First-principles data

[perturbation theory (r2SCAN)] Zn4TeS3 (Pmn21): electronic contribution to the dielectric constant as entered in AMSET = 6.0